First-principles data

PBEsol at r²SCAN's lattice gives F substituting for C paired with an interstitial O atom in 4H-SiC (P6$_3$mc, hexagonal) (4H polytype, charge +1, Cs symmetry, local vibrational mode: the only one, an asymmetric Si-O-Si stretch) a harm. freq. of 1015 cm⁻¹.

r²SCAN ΔSCF on r²SCAN+rVV10 geometries gives a surface N atom (bonded to 3 Si, and to Ru of the adsorbate; 1.1 Å below the adsorbate-free surface's top heavy atom) beside the adsorbed product of the step N-H* + RuCp2 → N-Ru(C5H5)* + CpH on β-Si$_3$N$_4$(0001) slab terminated by 6.0 NH$_2$ and 6.0 NH per square nanometer of surface (adsorbate coverage of 0.67 per nm²) (remark: its lab check passed, but had no case like this; the product may have lower forms) a N 1s BE (vs. E$_{vac}$ of the adsorbate-free surface, one-point calibration to experiment) of 400.96 eV, a N 1s chemical shift referenced to the substrate's own N 1s line of 0.54 eV, a N 1s core-level shift excluding final-state screening, relative to the same line of the substrate of 0.68 eV and a screening component of the substrate-referenced nitrogen 1s binding-energy shift of -0.14 eV.

scalar-relativistic r²SCAN gives an isolated Ne⁰–Nb⁰ atom pair (lowest potential curve found, separated-atom asymptote set to zero) (remark: not checked against measurements) an interaction energy ΔE$_{int}$ at 1.1 Å of 45.00 eV, an interaction energy ΔE$_{int}$ at 1.2 Å of 30.42 eV, an interaction energy ΔE$_{int}$ at 1.3 Å of 20.32 eV, an interaction energy ΔE$_{int}$ at 1.4 Å of 13.33 eV, an interaction energy ΔE$_{int}$ at 1.5 Å of 8.466 eV and an interaction energy ΔE$_{int}$ at 1.6 Å of 5.300 eV.

HISS predicts that near-interfacial V_O in an amorphous HfO$_2$/InGaZnO$_4$ bilayer, both layers amorphous (0.0 Å into the amorphous HfO2 from interface 1, total charge +1, reaction: H in the O vacancy → the vacancy + H on a nearby anion) (remark: one path at one site in one model; an end point may not be fully relaxed; may include a change elsewhere in the stack; more than one step, with one saddle converged; not checked against measurements) has a barrier height for the reverse reaction of 1.46 eV.

r²SCAN + T-matrix and Boltzmann transport gives N substituting for O in ZnInGaO$_4$ (R3m, rhombohedral) (ordered model, neutral defect with 1 unpaired electron, O site with 3 Ga and 1 Zn nearest neighbors, defect density 1e20 cm⁻³) (remark: this method missed its lab check; leaves out scattering by the defect's spin or reorientation; the real, disordered material conducts heat much less well) a mean inverse phonon lifetime at 0.5 THz from the defect mass difference alone of 4.6e-06 ns⁻¹, a mean inverse phonon lifetime at 1 THz from the defect mass difference alone of 7e-05 ns⁻¹, a mean inverse phonon lifetime at 1.5 THz from the defect mass difference alone of 0.00035 ns⁻¹, a mean inverse phonon lifetime at 2 THz from the defect mass difference alone of 0.00095 ns⁻¹, a mean inverse phonon lifetime at 3 THz from the defect mass difference alone of 0.0047 ns⁻¹ and a mean inverse phonon lifetime at 4 THz from the defect mass difference alone of 0.011 ns⁻¹.

DLPNO-CCSD(T)/CBS//B3LYP-D4 plus ωB97M-V/SMD solvation gives aqueous-phase oxidation by the HO$_2$⁻ anion of the Ge–H bond in SiGe modeled as a GeH(SiH$_3$)F–H cluster (stepwise oxidative pathway, 1 M etchant, 3 added explicit waters) (remark: this method missed its lab check) a complexation free energy at 25 °C (reactant complex minus separated reactants) of 18.0 kJ/mol, a Gibbs free energy change for forming the intermediate adduct from the separated reactants at 25 °C of -10.8 kJ/mol, a ΔG(TS2) vs. separated reactants (O–H formation, Ge–H and O–O scission, H transfer, 25 °C) of 90.9 kJ/mol and a Gibbs energy ΔG of the post-reactive complex relative to the reactants at infinite separation (25 °C) of -389.1 kJ/mol.

harmonic transition-state theory on RPBE//rev-vdW-DF2 predicts that Al(C$_2$H$_5$)$_2$Cl* → Al(C$_2$H$_5$)$_2$* + Cl* on the Al-terminated Al$_3$Ta(110) surface has a log10 of the rate constant of the forward reaction in s⁻¹ at 200 °C of 9.3, a log10 of the rate constant of the forward reaction in s⁻¹ at 300 °C of 9.9, a log10 of the rate constant of the forward reaction in s⁻¹ at 400 °C of 10.4, a log10 of the reverse rate constant in s⁻¹ at 300 °C, per site at unit coverages of 10.9 and a common logarithm of the reaction probability per molecule striking the surface from the gas at 300 °C of -4.3.

r²SCAN (VASP) gives Ga_Ge at the (111) intrinsic stacking fault in Ge (Fd$\bar{3}$m, cubic) (in the q = -1 charge state) a Bader charge of Ga at the site nearest the fault plane of 0.3 e, a distance from Ga on the site closest to the fault plane to its nearest Ge neighbor of 2.434 angstrom, an off-center displacement of Ga at the site closest to the fault plane of 0.00 angstrom, a gallium Bader net charge away from the fault (bulk-like site) of 0.3 e, a smallest gallium–germanium separation well away from the fault of 2.429 angstrom and an off-center displacement of Ga far from the fault of 0.01 angstrom.